| formula | symmetry | system | functional | remark | shortest H nearest-neighbour distance [angstrom] | longest H–neighbour distance in the first coordination sphere [angstrom] |
|---|---|---|---|---|---|---|
| Rb3Al2GaBi3H3 | R3 | +1% uniaxial strain along [1-100] | HSE06 hybrid DFT | doubtful: two programs disagree under PBEsol | 1.642 | 1.654 |